Simulation summary

strontium indium oxide [R-3m] was studied in SCAN+rVV10 (remark: doubtful: it includes the strain energy of another functional's geometry), where its formation energy equals -2.2 eV per atom.

intermetallic Ta4RhIn [I422] was studied in HSE12s, where its density of electronic states g(E) within roughly 0.2 eV on either side of the Fermi level equals 0.756 states/eV per atom.

intermetallic IrNi5CuAu [Immm] was studied in DFT-PBEsol, where its density of electronic states g(E) within roughly 0.2 eV on either side of the Fermi level equals 1.484 states/eV per atom, its DOS spin polarization near EF equals -27.89 % and its maximum spin magnetic moment on a single atom equals 0.292 μB.

La2CoIr3B4C2 [P42/mcm] was studied in DFT-PBEsol, where its volume equals 13 Å³/atom.

Ga6O (gallium oxide) [R-3m] was studied in DFT-PBEsol, where its volume equals 20 Å³/atom.

NiLu2S4 [Fd-3m] was studied in DFT-PBEsol (remark: not the ground state), where its formation energy equals -1.4 eV per atom.

Within DFT (LDA), NiTa2Cl12 (nickel tantalum chloride) [P-1] (-1.2% uniaxial strain along [100]) is found to have a net magnetization of 0.1 Bohr magnetons per atom.

Cd3HgS4 (cadmium mercury sulfide) [Amm2] was studied in DFT-PBEsol, where its conduction-band effective mass equals 0.07 mₑ.

Within DFT-PBEsol, intermetallic Fe4IrGa5 [P4/mmm] is found to have a density of electronic states g(E) within roughly 0.2 eV on either side of the Fermi level of 0.898 states/eV per atom, a DOS spin polarization near EF of -65.64 % and a maximum spin magnetic moment on a single atom of 0.835 μB.

Within DFT (LDA), Sc4PdAu2Ga [R-3m] is found to have a density of electronic states g(E) within roughly 0.2 eV on either side of the Fermi level of 0.748 states/eV per atom.

Within PET-MAD-S 1.6 (machine-learned potential), Cs2PbTe2 (cesium lead telluride) [Ibam] (+2.4% biaxial strain in the (001) plane, other dimensions held) is found to have a strain energy of 5.660 meV atom⁻¹ and an average in-plane stress (σxx + σyy)/2 (tensile > 0) of 0.676 GPa.

Within DFT-HSE06, In3GaN3Sb [P3m1] is found to have a density of electronic states g(E) within roughly 0.2 eV on either side of the Fermi level of 0.139 states/eV per atom.

Cd3Zn3Se5Te [P3m1] was studied in DFT-PBEsol, where its formation energy equals -0.5 eV per atom.

intermetallic Au2Ag3 [I4/mmm] was studied in DFT (LDA), where its volume equals 16 Å³/atom.

Within HSEsol, Co2ZrSi2 [I4/mmm] (-1.5% biaxial strain in the (100) plane) is found to have a density of electronic states g(E) within roughly 0.2 eV on either side of the Fermi level of 0.288 states/eV per atom.

Cu2HgSnSTe3 [Cm] (+3% uniaxial strain along [010]) was studied in DFT-HSE06 (remark: doubtful), where its theoretical Eg (direct) equals 0.365 eV.

K2SrTa2O7 [I4/mmm] was studied in r²SCAN+rVV10 (remark: doubtful: it includes the strain energy of another functional's geometry), where its formation energy equals -3.1 eV per atom.

Within DFT-r2SCAN, a nanosheet of plumbous iodide (+0.5% biaxial strain in its plane) is found to have a conduction-band effective mass of 0.29 mₑ.

Within DFT-r2SCAN, TiSnPt2S8 (titanium tin platinum sulfide) [C2/m] is found to have a harmonic average of the effective mass of holes over crystal directions of 0.825 mₑ.

VZr3Se5Te3 [P3m1] (on the lattice of VPt3Se5Te3) was studied in rVV10, where its net magnetization equals 0.1 Bohr magnetons per atom.

Ge4SeTe3 [Pmc21] (+3% biaxial strain in the (001) plane, other dimensions held) was studied in evGW0@r²SCAN, where its theoretical VBM–CBM gap equals 0.6 eV.

Within PET-OMat-S (machine-learned potential), intermetallic ReRh5Ni2 [I4/mmm] is found to have a single-crystal elastic constant C44 of 158.1 GPa, a ν (Hill average) of 0.279, an isotropic aggregate VP of 5.649 km/s, a transverse wave speed cT in a polycrystalline solid of 3.127 km/s and a Debye temperature from elastic constants of 436.6 K.

Zr4SnC2Se [P-6m2] was studied in mBEEF, where its theoretical VBM–CBM gap equals 0.0 eV.

Within DFT-r2SCAN, GaAlN2 [Cm] (-0.8% biaxial strain in the (001) plane) is found to have a volume of 11 Å³/atom.

BeCdHgSe3 (beryllium cadmium mercury selenide) [P3m1] was studied in DFT-HSE06, where its theoretical Eg (direct) equals 1.227 eV and its harmonic average of the effective mass of holes over crystal directions equals 0.271 mₑ.

Sb2S2Se [R-3m] was studied in rev-vdW-DF2, where its bulk elastic modulus equals 37 GPa.

Within rSCAN, Mg3Al2Se6 [R3] is found to have a theoretical Eg (direct) of 2.731 eV.

Within DFT-PBEsol, coesite (silicon(IV) oxide) is found to have a harmonic average of the effective mass of holes over crystal directions of 3.560 mₑ.

CaMgCu2Sb2 (calcium magnesium copper antimonide) [P-3m1] was studied in MACE-MPA-0 (machine-learned potential), where its volume equals 22 Å³/atom.

YAu4Ag2 [I4/mmm] was studied in DFT-PBEsol, where its formation energy equals -0.4 eV per atom.

Within DFT (LDA), BeAg2GeS4 [I-42m] is found to have a theoretical VBM–CBM gap of 0.6 eV.

elemental bromine [Cmce] (at 1 GPa) was studied in HSE06+D3, where its longest Br–X distance (X = first-shell neighbor) equals 2.307 angstrom and its volume strain εV equals -11.26 %.